DFT results

With r²SCAN+rVV10, we obtain for the band of the antisymmetric C-H stretch of CH3 bonded to O (6 modes per cell) at the reacting site after the step Hf-O-H* + Ti(OMe)4 → Hf-O-Ti(OMe)3* + MeOH (earlier: HfCl4 binds at O-H and loses Cl as HCl, then H2O replaces the grafted group's Cl with OH, releasing HCl (three times)) on α-cristobalite SiO₂(101) with a single-silanol density of 4.9 nm⁻² (1.6 nm² per periodic cell) (remark: the product may have lower forms) a mean length of the stretching bonds of 1.094 Å and a Cartesian force constant between the bond's two atoms (along the bond) of 29.5 eV/Å².